Relaxed structures from a DFT study of an adlayer of CH3O on Al/Cu-terminated η2-CuAl(001) (axes b < c < a)

They can include metastable forms and reference structures, such as a clean host or a free molecule. Learned potentials proposed many of the starting structures, and made any amorphous part.

A slab (Al60CCu55H3O), relaxed in rev-vdW-DF2 with the first 80 atoms held:
120
Lattice="11.861 0 0 -5.7262 10.3872 0 0 0 30" pbc="T T F"
Al 3.222 1.439 6
Cu 5.719 1.651 6.026
Al -0.295 3.516 6
Cu 2.202 3.728 6.026
Al 8.048 5.594 6
Cu -1.315 5.806 6.026
Al 4.531 7.671 6
Cu 7.028 7.883 6.026
Al 1.013 9.749 6
Cu 3.511 9.961 6.026
Al 8.217 1.863 6.053
Al 4.699 3.94 6.053
Al 1.182 6.018 6.053
Al -2.335 8.095 6.053
Al 6.008 10.173 6.053
Cu 1.074 1.818 7.314
Cu 9.417 3.895 7.314
Cu 5.9 5.973 7.314
Cu 2.382 8.05 7.314
Cu -1.135 10.128 7.314
Cu 10.333 1.429 7.399
Cu 6.815 3.507 7.399
Cu 3.298 5.584 7.399
Cu -0.219 7.662 7.399
Cu -3.737 9.739 7.399
Al 5.745 1.694 8.638
Al 2.228 3.772 8.638
Al -1.29 5.849 8.638
Al 7.054 7.926 8.638
Al 3.536 10.004 8.638
Al 2.954 0.985 8.86
Al -0.563 3.063 8.86
Al 7.78 5.14 8.86
Al 4.263 7.217 8.86
Al 0.745 9.295 8.86
Al 0.163 0.276 9.083
Al 8.507 2.353 9.083
Al 4.989 4.431 9.083
Al 1.472 6.508 9.083
Al -2.046 8.586 9.083
Cu 7.436 0.541 10.321
Cu 3.919 2.618 10.321
Cu 0.401 4.696 10.321
Cu -3.116 6.773 10.321
Cu 5.227 8.851 10.321
Cu 4.834 0.152 10.406
Cu 1.317 2.229 10.406
Cu -2.201 4.307 10.406
Cu 6.143 6.384 10.406
Cu 2.625 8.462 10.406
Al 9.552 0.107 11.668
Cu 0.189 0.319 11.694
Al 2.686 0.531 11.72
Al 6.035 2.185 11.668
Cu 8.532 2.397 11.694
Al -0.832 2.608 11.72
Al 2.517 4.262 11.668
Cu 5.015 4.474 11.694
Al 7.512 4.686 11.72
Al -1 6.34 11.668
Cu 1.497 6.551 11.694
Al 3.995 6.763 11.72
Al -4.518 8.417 11.668
Cu -2.02 8.629 11.694
Al 0.477 8.841 11.72
Cu 7.404 0.486 12.982
Cu 3.886 2.564 12.982
Cu 0.369 4.641 12.982
Cu -3.148 6.718 12.982
Cu 5.195 8.796 12.982
Cu 4.802 0.097 13.067
Cu 1.284 2.175 13.067
Cu -2.233 4.252 13.067
Cu 6.111 6.33 13.067
Cu 2.593 8.407 13.067
Al 0.214 0.362 14.305
Al 8.557 2.44 14.305
Al 5.04 4.517 14.305
Al 1.523 6.595 14.305
Al -1.995 8.672 14.305
Al 5.788 1.761 14.534
Al 2.271 3.835 14.535
Al -1.244 5.921 14.541
Al 7.135 7.986 14.511
Al 3.51 10.041 14.569
Al -0.519 3.135 14.725
Al 4.296 7.221 14.718
Al 2.973 1.028 14.784
Al 7.812 5.181 14.757
Al 0.757 9.37 14.786
Cu 10.265 1.324 15.917
Cu 5.45 9.207 15.944
Cu 6.718 3.363 16.08
Cu 3.209 5.446 16.075
Cu -0.274 7.533 16.1
Cu -3.885 9.613 16.137
Cu 4.141 3.032 16.205
Cu 0.669 5.134 16.184
Cu -2.844 7.218 16.191
Cu 7.748 0.982 16.262
Al 8.935 3.061 17.102
Al 5.398 5.155 17.114
Al 1.948 7.278 17.126
Al -1.611 9.31 17.112
Cu -0.487 3.191 17.218
Cu 4.357 7.403 17.228
Cu 2.943 1.096 17.319
Al 5.495 1.294 17.3
Al 1.927 3.299 17.28
Cu 7.867 5.298 17.254
Al -1.513 5.449 17.303
Al 6.809 7.553 17.268
Cu 0.935 9.479 17.314
Al 0.277 0.778 17.457
Al 3.623 9.822 17.547
O 10.777 0.14 18.697
H 5.691 8.903 19.866
C 5.353 9.949 19.982
H 0.011 0.149 20.468
H 4.452 9.966 20.613

A slab (Al60CCu55H3O), relaxed in rev-vdW-DF2 with the first 80 atoms held:
120
Lattice="11.861 0 0 -5.7262 10.3872 0 0 0 30" pbc="T T F"
Al 3.222 1.439 6
Cu 5.719 1.651 6.026
Al -0.295 3.516 6
Cu 2.202 3.728 6.026
Al 8.048 5.594 6
Cu -1.315 5.806 6.026
Al 4.531 7.671 6
Cu 7.028 7.883 6.026
Al 1.013 9.749 6
Cu 3.511 9.961 6.026
Al 8.217 1.863 6.053
Al 4.699 3.94 6.053
Al 1.182 6.018 6.053
Al -2.335 8.095 6.053
Al 6.008 10.173 6.053
Cu 1.074 1.818 7.314
Cu 9.417 3.895 7.314
Cu 5.9 5.973 7.314
Cu 2.382 8.05 7.314
Cu -1.135 10.128 7.314
Cu 10.333 1.429 7.399
Cu 6.815 3.507 7.399
Cu 3.298 5.584 7.399
Cu -0.219 7.662 7.399
Cu -3.737 9.739 7.399
Al 5.745 1.694 8.638
Al 2.228 3.772 8.638
Al -1.29 5.849 8.638
Al 7.054 7.926 8.638
Al 3.536 10.004 8.638
Al 2.954 0.985 8.86
Al -0.563 3.063 8.86
Al 7.78 5.14 8.86
Al 4.263 7.217 8.86
Al 0.745 9.295 8.86
Al 0.163 0.276 9.083
Al 8.507 2.353 9.083
Al 4.989 4.431 9.083
Al 1.472 6.508 9.083
Al -2.046 8.586 9.083
Cu 7.436 0.541 10.321
Cu 3.919 2.618 10.321
Cu 0.401 4.696 10.321
Cu -3.116 6.773 10.321
Cu 5.227 8.851 10.321
Cu 4.834 0.152 10.406
Cu 1.317 2.229 10.406
Cu -2.201 4.307 10.406
Cu 6.143 6.384 10.406
Cu 2.625 8.462 10.406
Al 9.552 0.107 11.668
Cu 0.189 0.319 11.694
Al 2.686 0.531 11.72
Al 6.035 2.185 11.668
Cu 8.532 2.397 11.694
Al -0.832 2.608 11.72
Al 2.517 4.262 11.668
Cu 5.015 4.474 11.694
Al 7.512 4.686 11.72
Al -1 6.34 11.668
Cu 1.497 6.551 11.694
Al 3.995 6.763 11.72
Al -4.518 8.417 11.668
Cu -2.02 8.629 11.694
Al 0.477 8.841 11.72
Cu 7.404 0.486 12.982
Cu 3.886 2.564 12.982
Cu 0.369 4.641 12.982
Cu -3.148 6.718 12.982
Cu 5.195 8.796 12.982
Cu 4.802 0.097 13.067
Cu 1.284 2.175 13.067
Cu -2.233 4.252 13.067
Cu 6.111 6.33 13.067
Cu 2.593 8.407 13.067
Al 0.214 0.362 14.305
Al 8.557 2.44 14.305
Al 5.04 4.517 14.305
Al 1.523 6.595 14.305
Al -1.995 8.672 14.305
Al 5.788 1.763 14.529
Al 2.269 3.84 14.533
Al -1.25 5.919 14.533
Al 7.09 7.996 14.535
Al 3.551 10.029 14.595
Al -0.528 3.12 14.748
Al 4.311 7.244 14.737
Al 0.742 9.35 14.733
Al 2.982 1.038 14.755
Al 7.814 5.189 14.757
Cu 10.261 1.306 16.029
Cu 6.738 3.371 16.071
Cu 3.211 5.453 16.072
Cu -0.295 7.525 16.073
Cu -3.819 9.608 16.072
Cu 7.714 0.965 16.163
Cu 4.183 3.058 16.179
Cu 0.668 5.15 16.191
Cu -2.862 7.218 16.184
Cu 5.459 9.306 16.169
Al 0.575 0.986 17.145
Al 8.927 3.049 17.142
Al 5.412 5.164 17.109
Al 1.929 7.286 17.119
Al -1.613 9.311 17.113
Cu 4.356 7.397 17.221
Cu 0.851 9.465 17.223
Cu 3.053 1.145 17.261
Al 5.543 1.313 17.309
Cu -0.473 3.224 17.25
Al 1.999 3.383 17.302
Cu 7.87 5.301 17.264
Al -1.522 5.463 17.303
Al 6.813 7.57 17.315
Al 3.352 9.741 17.615
O 3.696 10.367 19.206
H 11.41 0.612 19.347
C 10.636 0.001 19.89
H 5.344 9.378 20.029
H 10.508 0.475 20.877

A slab (Al60CCu55H3O), relaxed in rev-vdW-DF2 with the first 80 atoms held:
120
Lattice="11.861 0 0 -5.7262 10.3872 0 0 0 30" pbc="T T F"
Al 3.222 1.439 6
Cu 5.719 1.651 6.026
Al -0.295 3.516 6
Cu 2.202 3.728 6.026
Al 8.048 5.594 6
Cu -1.315 5.806 6.026
Al 4.531 7.671 6
Cu 7.028 7.883 6.026
Al 1.013 9.749 6
Cu 3.511 9.961 6.026
Al 8.217 1.863 6.053
Al 4.699 3.94 6.053
Al 1.182 6.018 6.053
Al -2.335 8.095 6.053
Al 6.008 10.173 6.053
Cu 1.074 1.818 7.314
Cu 9.417 3.895 7.314
Cu 5.9 5.973 7.314
Cu 2.382 8.05 7.314
Cu -1.135 10.128 7.314
Cu 10.333 1.429 7.399
Cu 6.815 3.507 7.399
Cu 3.298 5.584 7.399
Cu -0.219 7.662 7.399
Cu -3.737 9.739 7.399
Al 5.745 1.694 8.638
Al 2.228 3.772 8.638
Al -1.29 5.849 8.638
Al 7.054 7.926 8.638
Al 3.536 10.004 8.638
Al 2.954 0.985 8.86
Al -0.563 3.063 8.86
Al 7.78 5.14 8.86
Al 4.263 7.217 8.86
Al 0.745 9.295 8.86
Al 0.163 0.276 9.083
Al 8.507 2.353 9.083
Al 4.989 4.431 9.083
Al 1.472 6.508 9.083
Al -2.046 8.586 9.083
Cu 7.436 0.541 10.321
Cu 3.919 2.618 10.321
Cu 0.401 4.696 10.321
Cu -3.116 6.773 10.321
Cu 5.227 8.851 10.321
Cu 4.834 0.152 10.406
Cu 1.317 2.229 10.406
Cu -2.201 4.307 10.406
Cu 6.143 6.384 10.406
Cu 2.625 8.462 10.406
Al 9.552 0.107 11.668
Cu 0.189 0.319 11.694
Al 2.686 0.531 11.72
Al 6.035 2.185 11.668
Cu 8.532 2.397 11.694
Al -0.832 2.608 11.72
Al 2.517 4.262 11.668
Cu 5.015 4.474 11.694
Al 7.512 4.686 11.72
Al -1 6.34 11.668
Cu 1.497 6.551 11.694
Al 3.995 6.763 11.72
Al -4.518 8.417 11.668
Cu -2.02 8.629 11.694
Al 0.477 8.841 11.72
Cu 7.404 0.486 12.982
Cu 3.886 2.564 12.982
Cu 0.369 4.641 12.982
Cu -3.148 6.718 12.982
Cu 5.195 8.796 12.982
Cu 4.802 0.097 13.067
Cu 1.284 2.175 13.067
Cu -2.233 4.252 13.067
Cu 6.111 6.33 13.067
Cu 2.593 8.407 13.067
Al 0.214 0.362 14.305
Al 8.557 2.44 14.305
Al 5.04 4.517 14.305
Al 1.523 6.595 14.305
Al -1.995 8.672 14.305
Al 5.781 1.764 14.535
Al -1.247 5.918 14.529
Al 7.095 7.995 14.533
Al 3.576 10.074 14.533
Al 2.242 3.796 14.595
Al 3.003 1.012 14.737
Al -0.567 3.118 14.733
Al 4.298 7.276 14.748
Al 7.808 5.193 14.755
Al 0.779 9.344 14.757
Cu 3.226 5.461 16.028
Cu 10.257 1.293 16.073
Cu 6.733 3.376 16.072
Cu -0.297 7.526 16.072
Cu -3.824 9.608 16.072
Cu 7.69 0.986 16.184
Cu 4.151 3.074 16.169
Cu 0.679 5.12 16.162
Cu -2.851 7.213 16.179
Cu 5.494 9.305 16.191
Al 0.62 1.054 17.118
Al 8.939 3.079 17.113
Al 5.401 5.141 17.145
Al 1.892 7.203 17.142
Al -1.622 9.319 17.109
Cu 3.047 1.165 17.222
Cu -0.458 3.233 17.223
Al 5.504 1.338 17.315
Cu 7.879 5.3 17.261
Al -1.492 5.468 17.309
Cu 4.353 7.379 17.25
Al 6.825 7.538 17.302
Cu 0.835 9.456 17.264
Al 3.304 9.618 17.302
Al 2.043 3.51 17.616
O 2.384 4.139 19.206
H 4.372 4.769 19.346
C 3.596 4.165 19.894
H 4.027 3.156 20.045
H 3.465 4.651 20.875

A slab (Al60CCu55H3O), relaxed in rev-vdW-DF2 with the first 80 atoms held:
120
Lattice="11.861 0 0 -5.7262 10.3872 0 0 0 30" pbc="T T F"
Al 3.222 1.439 6
Cu 5.719 1.651 6.026
Al -0.295 3.516 6
Cu 2.202 3.728 6.026
Al 8.048 5.594 6
Cu -1.315 5.806 6.026
Al 4.531 7.671 6
Cu 7.028 7.883 6.026
Al 1.013 9.749 6
Cu 3.511 9.961 6.026
Al 8.217 1.863 6.053
Al 4.699 3.94 6.053
Al 1.182 6.018 6.053
Al -2.335 8.095 6.053
Al 6.008 10.173 6.053
Cu 1.074 1.818 7.314
Cu 9.417 3.895 7.314
Cu 5.9 5.973 7.314
Cu 2.382 8.05 7.314
Cu -1.135 10.128 7.314
Cu 10.333 1.429 7.399
Cu 6.815 3.507 7.399
Cu 3.298 5.584 7.399
Cu -0.219 7.662 7.399
Cu -3.737 9.739 7.399
Al 5.745 1.694 8.638
Al 2.228 3.772 8.638
Al -1.29 5.849 8.638
Al 7.054 7.926 8.638
Al 3.536 10.004 8.638
Al 2.954 0.985 8.86
Al -0.563 3.063 8.86
Al 7.78 5.14 8.86
Al 4.263 7.217 8.86
Al 0.745 9.295 8.86
Al 0.163 0.276 9.083
Al 8.507 2.353 9.083
Al 4.989 4.431 9.083
Al 1.472 6.508 9.083
Al -2.046 8.586 9.083
Cu 7.436 0.541 10.321
Cu 3.919 2.618 10.321
Cu 0.401 4.696 10.321
Cu -3.116 6.773 10.321
Cu 5.227 8.851 10.321
Cu 4.834 0.152 10.406
Cu 1.317 2.229 10.406
Cu -2.201 4.307 10.406
Cu 6.143 6.384 10.406
Cu 2.625 8.462 10.406
Al 9.552 0.107 11.668
Cu 0.189 0.319 11.694
Al 2.686 0.531 11.72
Al 6.035 2.185 11.668
Cu 8.532 2.397 11.694
Al -0.832 2.608 11.72
Al 2.517 4.262 11.668
Cu 5.015 4.474 11.694
Al 7.512 4.686 11.72
Al -1 6.34 11.668
Cu 1.497 6.551 11.694
Al 3.995 6.763 11.72
Al -4.518 8.417 11.668
Cu -2.02 8.629 11.694
Al 0.477 8.841 11.72
Cu 7.404 0.486 12.982
Cu 3.886 2.564 12.982
Cu 0.369 4.641 12.982
Cu -3.148 6.718 12.982
Cu 5.195 8.796 12.982
Cu 4.802 0.097 13.067
Cu 1.284 2.175 13.067
Cu -2.233 4.252 13.067
Cu 6.111 6.33 13.067
Cu 2.593 8.407 13.067
Al 0.214 0.362 14.305
Al 8.557 2.44 14.305
Al 5.04 4.517 14.305
Al 1.523 6.595 14.305
Al -1.995 8.672 14.305
Al 5.785 1.764 14.533
Al 2.267 3.843 14.529
Al 7.097 7.992 14.535
Al 3.578 10.072 14.533
Al -1.276 5.874 14.595
Al -0.513 3.086 14.733
Al 7.78 5.196 14.737
Al 0.779 9.354 14.748
Al 2.987 1.035 14.755
Al 4.289 7.271 14.757
Cu -0.293 7.539 16.028
Cu 10.25 1.296 16.073
Cu 6.743 3.367 16.072
Cu 3.217 5.451 16.072
Cu -3.811 9.603 16.072
Cu 7.705 0.993 16.191
Cu 4.176 3.063 16.179
Cu 0.638 5.144 16.162
Cu -2.829 7.196 16.17
Cu 5.495 9.288 16.184
Al 0.59 1.004 17.113
Al 8.967 3.129 17.118
Al 5.427 5.156 17.109
Al 1.877 7.211 17.142
Al -1.622 9.289 17.145
Cu -0.465 3.237 17.223
Cu 7.893 5.308 17.222
Cu 3.047 1.149 17.261
Al 5.515 1.306 17.302
Al 1.992 3.411 17.309
Cu 4.36 7.373 17.264
Al 6.858 7.544 17.316
Cu 0.843 9.452 17.25
Al 3.31 9.614 17.302
Al -1.43 5.561 17.616
O -1.043 6.162 19.207
H -1.443 8.208 19.351
C -1.604 7.236 19.895
H -2.696 7.132 20.042
H -1.119 7.351 20.879

A slab (Al60CCu55H3O), relaxed in rev-vdW-DF2 with the first 80 atoms held:
120
Lattice="11.861 0 0 -5.7262 10.3872 0 0 0 30" pbc="T T F"
Al 3.222 1.439 6
Cu 5.719 1.651 6.026
Al -0.295 3.516 6
Cu 2.202 3.728 6.026
Al 8.048 5.594 6
Cu -1.315 5.806 6.026
Al 4.531 7.671 6
Cu 7.028 7.883 6.026
Al 1.013 9.749 6
Cu 3.511 9.961 6.026
Al 8.217 1.863 6.053
Al 4.699 3.94 6.053
Al 1.182 6.018 6.053
Al -2.335 8.095 6.053
Al 6.008 10.173 6.053
Cu 1.074 1.818 7.314
Cu 9.417 3.895 7.314
Cu 5.9 5.973 7.314
Cu 2.382 8.05 7.314
Cu -1.135 10.128 7.314
Cu 10.333 1.429 7.399
Cu 6.815 3.507 7.399
Cu 3.298 5.584 7.399
Cu -0.219 7.662 7.399
Cu -3.737 9.739 7.399
Al 5.745 1.694 8.638
Al 2.228 3.772 8.638
Al -1.29 5.849 8.638
Al 7.054 7.926 8.638
Al 3.536 10.004 8.638
Al 2.954 0.985 8.86
Al -0.563 3.063 8.86
Al 7.78 5.14 8.86
Al 4.263 7.217 8.86
Al 0.745 9.295 8.86
Al 0.163 0.276 9.083
Al 8.507 2.353 9.083
Al 4.989 4.431 9.083
Al 1.472 6.508 9.083
Al -2.046 8.586 9.083
Cu 7.436 0.541 10.321
Cu 3.919 2.618 10.321
Cu 0.401 4.696 10.321
Cu -3.116 6.773 10.321
Cu 5.227 8.851 10.321
Cu 4.834 0.152 10.406
Cu 1.317 2.229 10.406
Cu -2.201 4.307 10.406
Cu 6.143 6.384 10.406
Cu 2.625 8.462 10.406
Al 9.552 0.107 11.668
Cu 0.189 0.319 11.694
Al 2.686 0.531 11.72
Al 6.035 2.185 11.668
Cu 8.532 2.397 11.694
Al -0.832 2.608 11.72
Al 2.517 4.262 11.668
Cu 5.015 4.474 11.694
Al 7.512 4.686 11.72
Al -1 6.34 11.668
Cu 1.497 6.551 11.694
Al 3.995 6.763 11.72
Al -4.518 8.417 11.668
Cu -2.02 8.629 11.694
Al 0.477 8.841 11.72
Cu 7.404 0.486 12.982
Cu 3.886 2.564 12.982
Cu 0.369 4.641 12.982
Cu -3.148 6.718 12.982
Cu 5.195 8.796 12.982
Cu 4.802 0.097 13.067
Cu 1.284 2.175 13.067
Cu -2.233 4.252 13.067
Cu 6.111 6.33 13.067
Cu 2.593 8.407 13.067
Al 0.214 0.362 14.305
Al 8.557 2.44 14.305
Al 5.04 4.517 14.305
Al 1.523 6.595 14.305
Al -1.995 8.672 14.305
Al 2.271 3.841 14.529
Al -1.248 5.918 14.533
Al 7.094 7.996 14.533
Al 3.573 10.074 14.535
Al 5.76 1.719 14.595
Al 2.95 1.04 14.733
Al 7.816 5.198 14.748
Al 0.794 9.322 14.737
Al -0.535 3.116 14.755
Al 4.297 7.266 14.757
Cu 6.744 3.383 16.028
Cu 10.25 1.299 16.072
Cu 3.22 5.449 16.072
Cu -0.306 7.53 16.072
Cu -3.813 9.602 16.073
Cu 7.668 0.997 16.169
Cu 4.197 3.043 16.162
Cu 0.666 5.136 16.179
Cu -2.85 7.228 16.191
Cu 5.481 9.296 16.184
Al 0.595 1.001 17.113
Al 8.918 3.063 17.145
Al 5.409 5.126 17.142
Al 1.895 7.242 17.109
Al -1.589 9.364 17.118
Cu 3.06 1.156 17.223
Cu 0.838 9.475 17.222
Cu -0.465 3.222 17.261
Al 2.026 3.391 17.309
Cu 7.871 5.301 17.251
Al -1.519 5.46 17.302
Cu 4.352 7.378 17.264
Al 6.821 7.54 17.302
Al 3.296 9.647 17.316
Al 5.561 1.433 17.615
O 5.903 2.063 19.205
H 7.893 2.689 19.349
C 7.114 2.085 19.894
H 7.543 1.075 20.043
H 6.984 2.568 20.876

A slab (Al60C5Cu55H15O5), relaxed in rev-vdW-DF2 with the first 80 atoms held:
140
Lattice="11.861 0 0 -5.7262 10.3872 0 0 0 30" pbc="T T F"
Al 3.222 1.439 6
Cu 5.719 1.651 6.026
Al -0.295 3.516 6
Cu 2.202 3.728 6.026
Al 8.048 5.594 6
Cu -1.315 5.806 6.026
Al 4.531 7.671 6
Cu 7.028 7.883 6.026
Al 1.013 9.749 6
Cu 3.511 9.961 6.026
Al 8.217 1.863 6.053
Al 4.699 3.94 6.053
Al 1.182 6.018 6.053
Al -2.335 8.095 6.053
Al 6.008 10.173 6.053
Cu 1.074 1.818 7.314
Cu 9.417 3.895 7.314
Cu 5.9 5.973 7.314
Cu 2.382 8.05 7.314
Cu -1.135 10.128 7.314
Cu 10.333 1.429 7.399
Cu 6.815 3.507 7.399
Cu 3.298 5.584 7.399
Cu -0.219 7.662 7.399
Cu -3.737 9.739 7.399
Al 5.745 1.694 8.638
Al 2.228 3.772 8.638
Al -1.29 5.849 8.638
Al 7.054 7.926 8.638
Al 3.536 10.004 8.638
Al 2.954 0.985 8.86
Al -0.563 3.063 8.86
Al 7.78 5.14 8.86
Al 4.263 7.217 8.86
Al 0.745 9.295 8.86
Al 0.163 0.276 9.083
Al 8.507 2.353 9.083
Al 4.989 4.431 9.083
Al 1.472 6.508 9.083
Al -2.046 8.586 9.083
Cu 7.436 0.541 10.321
Cu 3.919 2.618 10.321
Cu 0.401 4.696 10.321
Cu -3.116 6.773 10.321
Cu 5.227 8.851 10.321
Cu 4.834 0.152 10.406
Cu 1.317 2.229 10.406
Cu -2.201 4.307 10.406
Cu 6.143 6.384 10.406
Cu 2.625 8.462 10.406
Al 9.552 0.107 11.668
Cu 0.189 0.319 11.694
Al 2.686 0.531 11.72
Al 6.035 2.185 11.668
Cu 8.532 2.397 11.694
Al -0.832 2.608 11.72
Al 2.517 4.262 11.668
Cu 5.015 4.474 11.694
Al 7.512 4.686 11.72
Al -1 6.34 11.668
Cu 1.497 6.551 11.694
Al 3.995 6.763 11.72
Al -4.518 8.417 11.668
Cu -2.02 8.629 11.694
Al 0.477 8.841 11.72
Cu 7.404 0.486 12.982
Cu 3.886 2.564 12.982
Cu 0.369 4.641 12.982
Cu -3.148 6.718 12.982
Cu 5.195 8.796 12.982
Cu 4.802 0.097 13.067
Cu 1.284 2.175 13.067
Cu -2.233 4.252 13.067
Cu 6.111 6.33 13.067
Cu 2.593 8.407 13.067
Al 0.214 0.362 14.305
Al 8.557 2.44 14.305
Al 5.04 4.517 14.305
Al 1.523 6.595 14.305
Al -1.995 8.672 14.305
Al 3.566 10.119 14.509
Al 2.961 0.995 14.62
Al 5.803 1.705 14.565
Al 2.212 3.825 14.555
Al -1.233 5.875 14.582
Al -0.546 3.074 14.735
Al 7.812 5.176 14.75
Al 7.029 7.857 14.68
Al 4.249 7.291 14.764
Al 0.794 9.313 14.761
Cu 4.107 2.945 15.915
Cu -3.805 9.63 15.9
Cu 6.689 3.43 15.995
Cu 3.294 5.425 15.992
Cu 5.456 9.215 16.044
Cu 10.26 1.276 16.131
Cu -2.891 7.101 16.073
Cu -0.332 7.532 16.101
Cu 7.664 1.017 16.236
Cu 0.683 5.118 16.201
Al 8.93 3.315 16.984
Cu 3.006 1.119 17.081
Al 1.988 7.187 17.059
Cu -0.399 3.162 17.233
Cu 7.154 5.7 17.174
Cu 4.935 7.022 17.203
Al 3.316 9.527 17.205
Cu 0.773 9.462 17.277
Al 0.549 0.782 17.412
Al -1.793 9.174 17.398
Al 5.464 1.419 17.47
Al 2.13 3.463 17.472
Al -1.455 5.561 17.573
Al 4.957 4.395 17.802
Al 7.258 8.262 17.847
O 5.607 2.786 18.775
O 3.281 4.192 18.798
O -2.911 8.5 18.753
O -5.245 9.866 18.8
O -1.27 5.924 19.27
H 7.548 3.286 19.394
H 4.679 9.562 19.542
H 0.765 5.663 19.683
C 6.625 2.81 19.781
H 0.175 7.343 19.781
C 5.683 9.892 19.881
C -0.11 6.286 19.967
H 6.863 1.781 20.093
C 3.192 3.777 20.172
C -2.711 8.623 20.167
H 11.326 0.531 20.273
H 3.523 2.732 20.289
H -1.646 8.813 20.372
H 2.149 3.87 20.512
H -3.306 9.463 20.56
H 6.275 3.386 20.652
H -2.998 7.681 20.659
H 6.018 9.216 20.683
H 3.824 4.433 20.791
H -0.272 6.164 21.054

A slab (Al60C5Cu55H15O5), relaxed in rev-vdW-DF2 with the first 80 atoms held:
140
Lattice="11.861 0 0 -5.7262 10.3872 0 0 0 30" pbc="T T F"
Al 3.222 1.439 6
Cu 5.719 1.651 6.026
Al -0.295 3.516 6
Cu 2.202 3.728 6.026
Al 8.048 5.594 6
Cu -1.315 5.806 6.026
Al 4.531 7.671 6
Cu 7.028 7.883 6.026
Al 1.013 9.749 6
Cu 3.511 9.961 6.026
Al 8.217 1.863 6.053
Al 4.699 3.94 6.053
Al 1.182 6.018 6.053
Al -2.335 8.095 6.053
Al 6.008 10.173 6.053
Cu 1.074 1.818 7.314
Cu 9.417 3.895 7.314
Cu 5.9 5.973 7.314
Cu 2.382 8.05 7.314
Cu -1.135 10.128 7.314
Cu 10.333 1.429 7.399
Cu 6.815 3.507 7.399
Cu 3.298 5.584 7.399
Cu -0.219 7.662 7.399
Cu -3.737 9.739 7.399
Al 5.745 1.694 8.638
Al 2.228 3.772 8.638
Al -1.29 5.849 8.638
Al 7.054 7.926 8.638
Al 3.536 10.004 8.638
Al 2.954 0.985 8.86
Al -0.563 3.063 8.86
Al 7.78 5.14 8.86
Al 4.263 7.217 8.86
Al 0.745 9.295 8.86
Al 0.163 0.276 9.083
Al 8.507 2.353 9.083
Al 4.989 4.431 9.083
Al 1.472 6.508 9.083
Al -2.046 8.586 9.083
Cu 7.436 0.541 10.321
Cu 3.919 2.618 10.321
Cu 0.401 4.696 10.321
Cu -3.116 6.773 10.321
Cu 5.227 8.851 10.321
Cu 4.834 0.152 10.406
Cu 1.317 2.229 10.406
Cu -2.201 4.307 10.406
Cu 6.143 6.384 10.406
Cu 2.625 8.462 10.406
Al 9.552 0.107 11.668
Cu 0.189 0.319 11.694
Al 2.686 0.531 11.72
Al 6.035 2.185 11.668
Cu 8.532 2.397 11.694
Al -0.832 2.608 11.72
Al 2.517 4.262 11.668
Cu 5.015 4.474 11.694
Al 7.512 4.686 11.72
Al -1 6.34 11.668
Cu 1.497 6.551 11.694
Al 3.995 6.763 11.72
Al -4.518 8.417 11.668
Cu -2.02 8.629 11.694
Al 0.477 8.841 11.72
Cu 7.404 0.486 12.982
Cu 3.886 2.564 12.982
Cu 0.369 4.641 12.982
Cu -3.148 6.718 12.982
Cu 5.195 8.796 12.982
Cu 4.802 0.097 13.067
Cu 1.284 2.175 13.067
Cu -2.233 4.252 13.067
Cu 6.111 6.33 13.067
Cu 2.593 8.407 13.067
Al 0.214 0.362 14.305
Al 8.557 2.44 14.305
Al 5.04 4.517 14.305
Al 1.523 6.595 14.305
Al -1.995 8.672 14.305
Al 3.565 10.12 14.51
Al 2.962 0.992 14.617
Al 5.803 1.704 14.57
Al 2.216 3.822 14.555
Al -1.234 5.871 14.583
Al -0.545 3.072 14.73
Al 7.031 7.853 14.681
Al 7.818 5.176 14.758
Al 4.253 7.291 14.759
Al 0.792 9.312 14.759
Cu 4.106 2.938 15.917
Cu -3.805 9.626 15.899
Cu 6.692 3.434 16.001
Cu 3.293 5.43 15.983
Cu 5.457 9.219 16.041
Cu 10.259 1.28 16.123
Cu -2.893 7.09 16.08
Cu -0.331 7.527 16.106
Cu 7.669 1.022 16.239
Cu 0.708 5.112 16.197
Al 8.944 3.343 16.979
Cu 3.024 1.097 17.076
Al 1.988 7.199 17.055
Cu -0.403 3.167 17.229
Cu 7.074 5.739 17.155
Cu 4.864 7.06 17.221
Al 3.323 9.534 17.212
Cu 0.778 9.467 17.27
Al 0.551 0.791 17.401
Al -1.796 9.146 17.403
Al 5.469 1.414 17.473
Al 2.117 3.41 17.47
Al -1.354 5.588 17.576
Al 4.942 4.376 17.803
Al 7.244 8.274 17.853
O 5.585 2.78 18.772
O 3.249 4.164 18.779
O -2.924 8.476 18.763
O -5.239 9.888 18.797
O -1.221 5.96 19.277
H 7.52 3.242 19.434
H 2.828 6.08 19.513
H 4.708 9.569 19.587
C 6.569 2.817 19.812
C 2.786 5.019 19.831
C 5.709 9.936 19.894
H 1.743 4.773 20.084
H 11.335 0.588 20.246
H 6.758 1.798 20.18
H -3.064 5.669 20.224
C -2.724 8.761 20.155
H -1.933 4.287 20.318
C -1.991 5.395 20.309
H -1.697 8.481 20.432
H -2.892 9.833 20.356
H 6.206 3.444 20.642
H 3.424 4.889 20.72
H 6.077 9.304 20.717
H -3.426 8.163 20.756
H -1.625 5.759 21.286
